DFT results

compound & space group & system & theory & remark & result \\
\hline
Ba₂Pt₂Au₂BiAsP₂ & P4mm & - & TPSS & doubtful & density of states within about 0.2 eV of the Fermi energy 0.315 states/eV per atom \\
Lu₄AsTe₃ & Cmmm & at 0.5 gigapascals & DFT-r2SCAN & - & distance from tellurium to the furthest atom in its first coordination sphere 3.212 angstrom; relative volume change -0.643 % \\